DFT results

According to r2SCAN-D4/SMD//B3LYP-D4 with 12 explicit outer waters, the formation of [WOF(OH)3]⁻ from aqueous [WOF(OH)2(H2O)2] with release of H2O and H⁺ (remark: the same calculation in ωB97M-V/SMD missed its lab check; the method's mean absolute error on like measurements is 2.6 log units) has a pK_a at 25 °C of 4.5.
According to r2SCAN+rVV10, the reaction Sn-O + H2O → Sn-OH + H-O of one molecule with one Sn-O bond in amorphous-phase ZnSnO3 (at one 2.15 Å bond picked for a low transition state, with the attacked Sn bonded to 6 O, and the leaving O to 2 Sn and 1 Zn at angles of 102° and 103° to the bond, before the molecule comes) (remark: a learned potential made the glass) has an attacked-Sn Bader charge of 2.49 e and a leaving O Bader charge of -1.27 e.